First-principles data

| Compound | Symmetry | System | Method | Result |
|---|---|---|---|---|
| rock-salt ScS | - | As$_\text{Sc}$, 1/16 substitution | HSE06 hybrid DFT | ΔE$_{sub}$ 6.6 eV |
| orthorhombic BaSr$_2$RhO$_5$ (100) | #71 | 3.8-Å-thick slab | HSE06 hybrid DFT | net magnetic moment μ 0.1 μ_B/atom |